The (11-20) facet of MnSb (manganese antimonide) (space group P6_3/mmc, #194) (6.0 Å thick film) was studied in PBEsol, where its surface energy equals 1.23 J/m².

InI (indium(I) iodide) (space group Cmcm, #63) was studied in BLYP (remark: doubtful: it includes the strain energy of another functional's geometry), where its formation energy equals -0.51 eV per atom. As measured, it has a formation enthalpy of -116.3 kJ/mol, or -0.6027 eV/atom (298 K).